Computed values

FeZnAsCl (space group #8), under biaxial strain of -2.4% in the (001) plane | DFT-LDA | net magnetic moment 0.00 μB/atom
MnFe₅Sn₂Ge₂ (space group #8), ε_[100] = +1%, uniaxial | PBE+rVV10L | net magnetic moment 1.10 μB/atom
CaMnN₂ (space group #194), ferromagnetic (0001) planes stacked antiferromagnetically | DFT-LDA | net magnetic moment 0.00 μB/atom
YbReMnSb2 (space group P3m1), +1.5% uniaxial strain along [0001], other dimensions held | GGA-PBE (remark: 4f moments left out) | net magnetic moment 0.46 μB/atom
FeTaTe₄ (space group #10) | DFT-LDA | net magnetic moment 0.17 μB/atom
ordered FeGa₀.₅Al₀.₅ (space group #123) | GGA-PBEsol | net magnetic moment 0.35 μB/atom
Fe₅Co₃ (space group #12), biaxially strained by +2.4% in the (001) plane, cell otherwise fixed | GGA-PBEsol | net magnetic moment 2.26 μB/atom
SrMn2SbBi (space group P3m1) | RPBE | net magnetic moment 0.00 μB/atom
CoCu (space group #156), under biaxial strain of -0.75% in the (0001) plane | GGA-PBE | net magnetic moment 0.79 μB/atom
RuCo₂Cu (space group #44) | GGA-PBEsol | net magnetic moment 0.75 μB/atom
Mn3Co3Sn2 (space group P4mm) | GGA-PBE (remark: not the ground state) | net magnetic moment 1.40 μB/atom
TiTa₈AlC₆ (space group #187), biaxially strained by +2.4% in the (0001) plane, cell otherwise fixed | GGA-PBEsol | net magnetic moment 0.02 μB/atom